{"compound": "ordered GaAs₀.₇₅P₀.₂₅", "space_group": "P4̄3m, No. 215", "method": "RPBE", "remark": "doubtful: it includes the strain energy of another functional's geometry", "energy of mixing from GaAs and GaP in the F-43m structure [meV/atom]": 6.829}
{"compound": "CuAu-ordered GaAs₀.₅P₀.₅", "method": "DFT-HSE06", "remark": "doubtful: it includes the strain energy of another functional's geometry", "energy of mixing from GaAs and GaP in the F-43m structure [meV/atom]": 8.463}